Computed values

rev-vdW-DF2 gives the band of the antisymmetric deformation of CH3 bonded to N (2 modes per cell) at the reacting site after the step O-HfCl3* + MeNH2 → O-HfCl2(NHMe)* + HCl (earlier: HfCl4 binds at O-H and loses Cl as HCl) on Q³ α-cristobalite SiO2(101) surface (4.9 SiOH nm⁻²) (lateral cell size 1.6 nm²) (remark: such values missed their lab check in r2SCAN+rVV10; the product may have lower forms) a harmonic band position averaged over modes with intensities as weights of 1449 1/cm.